Calculated properties

1. 4H-carborundum, defect pair of a S dopant on a C site and a vanadium dopant on a Si site, in its lowest form at each charge: HSE (remark: not checked against measurements) (+1/0) charge transition level above the VBM at -1.5% hydrostatic volume change 2.868 eV, (+1/0) charge transition level above the VBM at +1.5% hydrostatic volume change 2.809 eV, (+1/0) charge transition level above the VBM at -2% biaxial strain in the (001) plane 2.879 eV, (+1/0) charge transition level above the VBM at +2% biaxial strain in the (001) plane 2.607 eV, CTL (+1/0) from the valence band edge at -1% strain, [100] uniaxial loading, most favourable orientation 2.793 eV, CTL (+1/0) from the valence band edge at +1% strain, [100] uniaxial loading, most favourable orientation 2.770 eV
2. Ta substituting for Al at the coincidence interface of NiAl(110) with O-terminated α-quartz SiO2(0001), one solute atom per 1.74 nm², matched at 15:8 surface cells, rotated by 30°, SiO2 strained by 2.9% and 0.8%: RPBE (remark: not checked against measurements; an idealized interface, with no sites tried inside the SiO2; the partner has distorted) lowest segregation energy, referenced to a substitutional site in bulk NiAl (negative values favour segregation) -0.82 eV